DFT results

bare bixbyite Y2O3(111), surface Y atom (bonded to 5 O, and to 2 F of the adsorbate; 0.8 Å below the adsorbate-free surface's top heavy atom) beside reacted MoF6 (split into F5Mo (on O and Y) and F (on Y)), coverage 0.52 per nm² by PBEsol ΔSCF on r²SCAN+rVV10 geometries (remark: its lab check passed, but had no case like this; its calibration, in a metal, may not carry over; other products may be lower; less sure for a transition metal in a compound) => Y 3d5/2 binding energy (referenced to the vacuum level of the adsorbate-free surface, calibrated to one measured line) 161.07 eV